Formula & Symmetry & System & Functional & Remark & Result \\
\hline
regular Si-Si bond near the interface of SiO2 on relaxed Si0.25Ge0.75(001) & - & 0.7 Å into the Si0.25Ge0.75 from interface 2, total charge +1, reaction: Si-H-Si → Si-Si + H on a nearby anion & HISS & one path at one site in one model; the products have a lower arrangement; not checked against measurements & activation energy for the reverse reaction, E$_{a}$,r 1.60 eV; energy of reaction (final minus initial state) 0.52 eV \\
isolated Zn⁰–As⁰ atom pair & - & lowest-lying state found, central collision (b = 0), energy in the centre-of-mass frame & scalar-relativistic r²SCAN & not checked against measurements & closest-approach distance at 1000 eV 0.575 Å; closest-approach distance at 3000 eV 0.4003 Å \\
SiH$_{2}$Cl⁻ + Br dissociation channel of electron attachment to an isolated SiH$_{2}$ClBr molecule & - & - & ωB97M-V//ωB97X-D3(BJ) & not checked against measurements & E$_{th}$ (thermochemical, 0 K) 2.04 eV \\
IrOCp adsorbed on Ir(111) & - & - & rev-vdW-DF2 & - & shortest bond from adsorbate Ir to surface Ir 2.47 Å; shortest C-Ir distance (adsorbate C, surface Ir) 2.12 Å; maximum C-C bond length within the adsorbate 1.51 Å; Ir–C bond length in the adsorbate 2.08 Å; Ir–O bond length in the adsorbate 1.73 Å \\
monoclinic HfO$_{2}$($\bar{1}$11) fluorinated to 18.3 F atoms/nm² & - & surface Hf atom (bonded to 3 O and 5 F; 2.1 Å below the adsorbate-free surface's top heavy atom) beside intact adsorbed HfCl4, coverage = 0.76/nm2 & r²SCAN ΔSCF on r²SCAN+rVV10 geometries & its lab check passed, but had no case like this; the surface is metastable, as it has a lower form; partly dissociated, with a bond stretched by over 18%; a bond of the surface opens; less sure for a transition metal in a compound & Hf 4f7/2 CLS relative to the substrate component 1.13 eV; initial-state Hf 4f7/2 chemical shift referenced to the substrate signal 0.90 eV; core-hole screening contribution to the Hf 4f7/2 BE shift relative to the substrate signal 0.23 eV \\
NH$_{2}$/H-terminated AlN(10$\bar{1}$0) (one NH$_{2}$ on each surface Al, one H on each surface N) & - & band of the rock of NH2 bonded to Al (mixed with the rock of CH3 bonded to Si; one mode per cell) at the reacting site after the step N-H* + SiMe3(NMe2) → N-SiMe3* + HNMe2, cell area 0.9 nm² & r²SCAN+rVV10 & the product may have lower forms & proportion of the band due to the named motion 38 % \\
β-Si$_{3}$N$_{4}$(0001) passivated by 6.0 NH$_{2}$ and 6.0 NH per nm² & - & etch step (*N)2(*NH)Si(NH2) + H2O(g) → (*N)2(*NH)Si(OH) + NH3(g) (H2O replacing NH2), 1.50 nm² surface cell & ωB97M-V//r²SCAN+rVV10 & not checked against measurements & pre-reaction adsorption energy, negative for a bound state -0.39 eV; overall reaction energy, separated reactants to separated products -0.68 eV; reaction energy with products still adsorbed, relative to the separated reactants -0.92 eV; reaction energy of the product desorption step 0.24 eV \\
O(2×2)/Ru(0001) surface with hcp-site O at 1/4 ML coverage & - & Cl atom (bonded to Ti, and to Ru of the surface; one of 2 alike) of intact adsorbed TiCl4, coverage = 0.99/nm2 & r²SCAN+rVV10 & partly dissociated, with a bond stretched by over 18%; at best metastable, as a reacted form is lower; a bond of the surface opens & d(Cl–Ti) 2.43 Å; distance from adsorbate Cl to the bonded surface Ru atom 2.42 Å; height along the surface normal, measured from the adsorbate-free slab's topmost heavy atom 1.2 Å \\
bare Pt(111) slab & - & one impact of a neutral 14.3 eV Xe atom, polar angle of incidence 45°, impact parameters of 1.17 Å and 1.94 Å with respect to two first-layer Pt atoms, surface temperature 0 K & r²SCAN molecular dynamics & not checked against measurements; one trajectory, not a mean & KE of reflected Xe 7.40 eV; E$_{f}$/E$_{i}$ of the scattered Xe 51.7 %; exit angle of the scattered Xe from the surface normal 59 °; Xe scattering angle on reflection (0 = undeflected) 78 ° \\
organosilicate glass (SiCOH) with one methyl group to three Si (modelled as Si30C10O55H30) & - & reaction Si-O + HF → Si-F + H-O of one molecule with one Si-O bond, mean over 3 typical bonds & PBE0-D3(BJ) on r²SCAN+rVV10 geometries & the same calculation in r2SCAN+rVV10 missed its lab check on reaction energies; the glass is a bond-switching model & reaction energy ΔE referenced to the isolated molecule and the bare glass, negative if favorable 0.12 eV \\
diamond(111), with one H on each top C atom & - & reaction C-H* + SiMe3(NMe2) → C-SiMe3* + HNMe2 (ligand exchange on a hydrogen-ended surface), 0.88 nm² surface cell & r²SCAN+rVV10 & a structure isn't fully relaxed & zero-point correction to E$_{a}$ from the adsorbed state -0.05 eV; ZPE(TS) − ZPE(separated reactants) -0.05 eV \\
WBr5 + Si2H6 → W(SiH3)Br4 + SiH3Br (silylation, gas phase) & - & - & ωB97M-V//ωB97X-D3(BJ) & not checked against measurements; strong spin-orbit coupling is left out & 298 K reaction enthalpy -29.3 kJ mol⁻¹; Gibbs free energy change for the reaction at 100 °C and 1 bar -32.0 kJ mol⁻¹; Gibbs free energy change for the reaction at 200 °C and 1 bar -32.3 kJ mol⁻¹; Gibbs free energy change for the reaction at 300 °C and 1 bar -32.4 kJ mol⁻¹; Gibbs free energy change for the reaction at 400 °C and 1 bar -32.5 kJ mol⁻¹ \\
OZn & - & Zr substituting for Zn, most stable geometry for each charge state & HSE & not checked against measurements & relaxation volume of the defect with charge +2, electron chemical potential at the VBM 12.5 Å³; relaxation volume (charge state +2, electron reservoir at the CBM) 17.7 Å³; rate of change of the formation energy with equibiaxial tensile strain in (001), charge +2, Fermi level at the top of the valence band -190 meV/%; ∂E$_{form}$/∂ε for [100] uniaxial loading with free lateral relaxation, tensile strain positive, charge +2, Fermi energy at the VBM -54 meV/% \\
Cl-adsorbed InP(110) (θ = 10.9 Cl/nm², initially adsorbate-free surface) & - & reaction 1/2 Cl2(g) → Cl(surface), 1.47 nm² surface cell & rev-vdW-DF2//r²SCAN+rVV10 & r2SCAN+rVV10 missed its lab check on metals; a rebuilt layer, which a real surface needn't reach & cumulative average reaction energy up to this coverage, starting from zero -1.58 eV; incremental reaction energy, averaged from 8.2 per nm² up to this coverage -1.46 eV \\
GaInO$_{4}$Zn & P2/m & Fe diffusing interstitially, with its cations ordered, path: the lowest for long-range travel along one line, charge +2 & GGA-PBEsol & not checked against measurements & activation energy for migration 0.75 eV \\
amorphous In-Zn oxide (In:Zn = 1:1) & - & In atom (bonded to 6 O; 3.48 Å from the defect) at interstitial H (charge -1; as a hydroxyl; nearest metals In at 2.6 Å, In at 2.6 Å, Zn at 2.7 Å, In at 2.7 Å and In at 2.9 Å) & r²SCAN & such values missed their lab check, which had only other elements; a learned potential made the glass; it may ionize in a larger cell; metals trap two of the electrons, and in HSE06 such forms are almost never as stable as charge +1 & indium-115 quadrupolar coupling C_Q 176 MHz; EFG tensor asymmetry 0.76 \\
Si & - & vacancy paired with substitutional C, charge +1, spin 1/2, about C3v symmetry, nucleus: C with 3 Si at 1.91 Å, part of the defect and with the most spin & r²SCAN on HSE06 geometries & sensitive to the k-mesh & Voronoi atomic spin population ρ 0.510 electrons \\
NH$_{2}$ adsorbed on the Mo (111) facet & - & - & rev-vdW-DF2 & this method missed its lab check & reaction energy of formation from gaseous NH$_{3}$ and gaseous H$_{2}$ -1.22 eV \\
amorphous SiO$_{2}$ surface bearing 4.1 OH groups per nm² & - & reaction OH* + aniline → NHPh* + H2O, 1.45 nm² supercell & ωB97M-V//r²SCAN+rVV10 & r2SCAN+rVV10 missed its lab check on barriers; one patch of a glass that a learned potential made; the slab has a lower form & activation barrier from the adsorbed state 1.94 eV; transition-state energy relative to the separated reactants 0.77 eV \\
substitutional S at a top-layer Al site of the Al/Sc-terminated Al$_{3}$Sc(111) surface & - & - & rev-vdW-DF2 & metastable, as the impurity lies lower away from the site & height h of S above the top atoms of the bare surface 0.10 Å; shift of S from its lattice site 0.68 Å; distance from the sulfur atom to its nearest aluminum neighbor 2.56 Å; distance from the sulfur atom to its nearest scandium neighbor 2.77 Å; Bader charge on S -1.42 e; maximum relaxation distance of any host atom 0.22 Å \\
gas-phase reaction RuCpEt(CO)2 + NH3 → RuEt(NH2)(CO)2 + CpH & - & - & CCSD(T)//ωB97M-V & not checked against measurements; the saddle lies below the separated products; the barrier from the reactants' complex may be much higher & Δ‡H (one step, 298 K, from separated reactants) 171.3 kJ mol⁻¹ \\
gas-phase reaction MoHI3 → MoI2 + HI & - & - & ωB97M-V//PBE0-D3(BJ) & not checked against measurements & ΔH_298K for the reaction 174.3 kJ mol⁻¹; G(products) − G(reactants) at 298 K and 1 bar 129 kJ mol⁻¹; G(products) − G(reactants) at 500 K and 1 bar 96 kJ mol⁻¹; G(products) − G(reactants) at 700 K and 1 bar 64 kJ mol⁻¹ \\
rhombohedral FOY & - & Mg substituting for Y & HSE & the carriers may be the host's own; a charge may not be stable; a further charge may be stable; not checked against measurements & highest stable defect charge state 2 e \\
tetragonal (P42/nmc) HfO2 with Yb on 12.5% of the cation sites and compensating vacancies on 3.12% of the O sites & - & stress-free, one quasi-random Hf28Yb4O62 cell & GGA-PBEsol & not checked against measurements; the tetragonal cell is distorted, and is tetragonal only on average & shortest pseudocubic lattice parameter 5.090 Å; intermediate pseudocubic lattice parameter 5.099 Å; longest pseudocubic lattice parameter 5.109 Å \\